Al<sub>2</sub>GaAs<sub>3</sub> in #119, -2% uniaxial strain along [001] by GGA-PBEsol -> volume 23 Å³/atom